Q: What does r2SCAN-D4//ωB97X-D3(BJ) give for dissociative electron capture by Nb(NH2)2 in the gas phase giving Nb(NH2) + NH2⁻ (remark: not checked against measurements)?
A: The thermochemical threshold energy at 0 K is 3.28 eV.

Q: What does PBEsol ΔSCF on r2SCAN+rVV10 geometries give for a surface Hf atom (bonded to 6 O, and to F of the adsorbate; 1.5 Å below the adsorbate-free surface's top heavy atom; one of 3 alike) beside the adsorbed product of the step O-H* + MoF6 → O-MoF5* + HF on HfO2(-111) (monoclinic, hydroxylated, 2.3 terminal OH nm⁻² + 2.3 bridging OH nm⁻²) (surface coverage 0.76 nm⁻²) (remark: its lab check passed, but had no case like this; the product may have lower forms; less sure for a transition metal in a compound)?
A: The core-level Hf 4f7/2 binding-energy shift (relative to the substrate's own line) is 0.32 eV.

Task: estimate the PBEsol (partly with r2SCAN force constants) + T-matrix and Boltzmann transport result for phosphorus-site antimony (SbP) in indium phosphide InP (1 × 10²⁰ neutral defects per cubic centimeter) (remark: the same calculation in r2SCAN missed its lab check).
Answer: lattice thermal conductivity at 300 K (free paths limited by boundaries to 20 nm) 3.77 W/(m K), lattice thermal conductivity at 300 K (free paths limited by boundaries to 100 nm) 8.07 W/(m K) and lattice thermal conductivity at 300 K (free paths limited by boundaries to 1000 nm) 15.0 W/(m K)

Task: estimate the HSE06-D3(BJ)//r2SCAN+rVV10 result for the reaction MoCl5 → MoCl4* + Cl* at a full inhibitor layer of benzenethiol (bound by PhSH + OH* → C6H5S* + H2O; 2.7 per nm²), less one molecule per cell, on amorphous Al2O3 surface with an OH density of 7.2 nm⁻² (1.11 nm² surface unit cell) (remark: not checked against measurements; its electronic state is in doubt; one patch of a glass that a learned potential made; the slab has a lower form).
Answer: transition-state energy (relative to the separated reactants) -1.00 eV, activation barrier (from the adsorbed state) 0.85 eV, shift of the transition-state energy by the inhibitor (inhibited less uninhibited surface, each at its best site) 0.96 eV and reaction energy (from the separated reactants to the adsorbed products) -1.38 eV

Task: estimate the B3LYP-D4/C-PCM result for the first transition state in the aqueous cleavage of the Si-O bond of Si(CH3)(OH)2-OSiH3 (a cluster model of a low-k organosilicate) by HF with H3O⁺ (3 further explicit waters, etchant at 1 mol/L, its parts already together, associative path; at this point: Si-F forms and 3 H transfers).
Answer: Si-O distance (bond to the leaving group) 1.618 Å, magnitude of the imaginary frequency 255 cm-1, Si-F distance (forming bond) 2.272 Å and angle between the forming bond and the bond to the leaving group 83 degrees

Q: What does PBE0-D3(BJ) give for the gas-phase reaction LaCp2(SH) → LaCp2 + SH (remark: not checked against measurements)?
A: The bond dissociation enthalpy at 298 K is 388.8 kJ/mol and the reaction entropy at 298 K and 1 bar is 123 J/(mol K).

Q: What does r2SCAN-D4//ωB97X-D3(BJ) give for gaseous HfCpF (name: (cyclopentadienyl)fluorohafnium) (remark: not checked against measurements; not a one-electron transition, so may not be a spectrum's first strong band)?
A: The vertical ionization energy is 6.86 eV.

Task: estimate the HSE06 ΔSCF on r2SCAN+rVV10 geometries result for a C atom (bonded to 3 H and Si; one of 3 alike) of intact adsorbed SiMe3(NMe2) on α-cristobalite SiO2(101) with 4.9 F per nm² (coverage 0.61 per nm²) (remark: not checked against measurements).
Answer: core-level C 1s binding-energy shift (relative to C bonded to 3 H and Si in gaseous SiMe3(NMe2)) 0.82 eV

Q: What does RPBE ΔSCF on r2SCAN+rVV10 geometries give for an N atom (in C8H24N4Ta; bonded to 2 C and Ta; N-C 1.44 to 1.46 Å, N-Ta 2.04 Å) of reacted Ta(NMe2)5 (split into C8H24N4Ta (on Si and Ti) and C2H6N (on Ti)) on bare C54-TiSi2(001) (coverage 0.64 per nm²) (remark: not checked against measurements; the thin slab distorts; the surface is metastable, as it has a lower form; other products may be lower)?
A: The core-level N 1s binding-energy shift (relative to N bonded to 2 C and Ta in gaseous Ta(NMe2)5, the mean over its unlike such atoms, after adding the adsorbate-free surface's work function) is -0.78 eV.

Q: What does r²SCAN give for an O atom (bonded to 1 In, 1 Ga and 1 Zn; 2.72 Å from the defect) at interstitial H (charge -1; as a hydroxyl; nearest metals Zn at 2.5 Å, In at 2.7 Å, In at 2.7 Å, Zn at 3.1 Å and In at 3.3 Å) in underdense amorphous InGaZnO4 of density 5.24 g/cm³ (remark: not checked against measurements; a learned potential made the glass; it may ionize in a larger cell; metals trap two of the electrons, and in HSE06 such forms are almost never as stable as charge +1; includes a lasting rearrangement of the glass; without the cell's charged background, about 0.2 eV higher per unit of positive charge; with the core hole its sign may differ)?
A: The initial-state O 1s binding-energy shift (relative to its element's mean in the defect-free film) is -0.62 eV and the initial-state O 1s binding-energy shift (relative to the same atom without the defect) is -0.23 eV.

Task: estimate the ωB97X-D3(BJ) result for the gas-phase oxidative addition CuCl + CH3CH2I → Cu(C2H5)ClI (remark: a species has a lower, rearranged form; a species is a high-lying triplet, not what would really form).
Answer: Hirshfeld charge on the Cu in the product 0.42 e

Q: What does RPBE on r2SCAN geometries give for slip by 1/2[1-10] on (111) in Ir3Ta (Pm-3m) (between atomic planes 2.25 Å apart) (remark: not checked against measurements)?
A: The unstable stacking fault energy (relaxed only along the normal) is 1654 mJ/m² and the fault energy after the whole slip (relaxed only along the normal) is 800 mJ/m².

Task: estimate the rev-vdW-DF2 result for an adlayer of Cp on Pt(111) (1.29 nm² cell).
Answer: work function (0.8 per nm²) 4.97 eV, mean Bader charge per adsorbate (0.8 per nm²) 0.12 e, work function (1.6 per nm²) 4.28 eV, mean Bader charge per adsorbate (1.6 per nm²) 0.05 e, work function (2.3 per nm²) 3.87 eV and mean Bader charge per adsorbate (2.3 per nm²) -0.04 e

Q: What does transition-state theory with Eckart tunneling on ωB97M-V//ωB97X-D3(BJ) give for the gas-phase ligand exchange Ru(EtCp)(dmpd) + Al(CH3)3 → Ru(dmpd)(CH3) + Al(EtCp)(CH3)2 (dmpd: 2,4-dimethylpentadienyl) (remark: not checked against measurements; in ωB97M-V at 300 °C it's limited by the products' separation, so only an upper bound)?
A: The log10 of the rate constant in cm³ molecule⁻¹ s⁻¹ (100 °C, high-pressure limit) is -42.7, the log10 of the rate constant in cm³ molecule⁻¹ s⁻¹ (200 °C, high-pressure limit) is -35.3, the log10 of the rate constant in cm³ molecule⁻¹ s⁻¹ (300 °C, high-pressure limit) is -30.5 and the log10 of the rate constant in cm³ molecule⁻¹ s⁻¹ (400 °C, high-pressure limit) is -27.1.

Q: What does r2SCAN+rVV10 give for the reaction GaH(g) → GaH* (adsorption of a growth species) on clean GaN(11-20) surface (1.14 nm² surface cell)?
A: The change in the cell's outward dipole (with the molecule adsorbed, from the slab before adsorption) is 0.15 e Å.

Q: What does PBE0-D3(BJ) give for the gas-phase reaction Rh(allyl)(chd) → Rh(chd) + allyl (chd: 1,3-cyclohexadiene) (remark: not checked against measurements; a structure keeps a stray imaginary mode)?
A: The bond dissociation enthalpy at 298 K is 337.1 kJ/mol and the reaction entropy at 298 K and 1 bar is 201 J/(mol K).

Task: estimate the HSE06 on r2SCAN geometries result for an O atom (bonded to 1 In and 3 Zn at 1.91 to 2.21 Å) in amorphous In-Zn oxide (In:Zn = 1:2) (defect-free, quenched sample 2) (remark: such values missed their lab check; a learned potential made the glass).
Answer: quadrupole coupling C_Q of ¹⁷O 5.00 MHz

Task: estimate the HSE06 result for free-standing monolayer GeSe (puckered) (remark: such values missed their lab check).
Answer: valence band maximum relative to the vacuum level -5.12 eV

Task: estimate the RPBE//rev-vdW-DF2 result for splitting of NH2NH* into co-products NH2* and NH* on the (10-15) face of ruthenium (remark: not checked against measurements).
Answer: reaction energy (each species adsorbed separately) -1.98 eV

Q: What does r2SCAN-D4/SMD//B3LYP-D4 give for the oxidative reaction of CH3C(O)OOH with the Si–Si linkage of the silicon model cluster Si(SiH3)2(OH)–SiH3 in aqueous medium (3 additional explicit water molecules, 1 M etchant, stepwise oxidation) (remark: this method missed its lab check)?
A: The Gibbs energy barrier at 25 °C (largest rise from the reactants or any minimum reached first) is 77.8 kJ/mol and the log10 of the Eyring rate per bond in s⁻¹ (25 °C, 1 mol/L of etchant) is -0.8.

Task: estimate the PBE0-D3(BJ)//ωB97X-D3(BJ) result for gaseous ReH3 (name: rhenium trihydride) (remark: a ground state's spin is unsure).
Answer: electronic energy of the triplet relative to the quintet 0.22 eV

Task: estimate the LAK on r2SCAN geometries result for a Zn atom (bonded to 4 O at 1.88 to 2.07 Å) in amorphous multicomponent oxide with In, Ga and Zn cations in a mole ratio of 5:1:6 (non-defective cell, melt-quench realization 4) (remark: such values missed their lab check; a learned potential made the glass).
Answer: quadrupole coupling C_Q of ⁶⁷Zn -26.3 MHz

Task: estimate the transition-state theory on PBEsol result for a single Rh adatom at an A step (with a square microfacet), with Cu in every second site of its edge, of Rh(111) (remark: the same calculation in r2SCAN+rVV10 missed its lab check on barriers; the added element's arrangement is assumed; the prefactor is assumed, and may be tenfold off).
Answer: rate per path of descending the step by exchange (25 °C) 1.3e+06 s⁻¹, rate per path of descending the step by exchange (100 °C) 2.4e+07 s⁻¹, rate per path of descending the step by exchange (250 °C) 6.6e+08 s⁻¹ and rate per path of descending the step by exchange (400 °C) 4.1e+09 s⁻¹

Q: What does LAK on r2SCAN geometries give for an In atom (neighbours O at 2.12, 2.15, 2.16, 2.21 and 2.31 Å; H at 1.88 Å; nearest metal In at 3.02 Å; 1.88 Å from the defect) at an O vacancy holding two H (charge 0; as two H on metals; the missing O was bonded to 3 In and 1 Zn; nearest metals In at 1.9 Å, In at 2.5 Å, In at 2.5 Å, Zn at 2.6 Å and In at 3.6 Å) in amorphous multicomponent oxide with In, Ga and Zn cations in a mole ratio of 5:1:3 (remark: such values missed their lab check, which had only other elements; a learned potential made the glass)?
A: The quadrupole coupling C_Q of ¹¹⁵In is 180 MHz and the field-gradient asymmetry η is 0.36.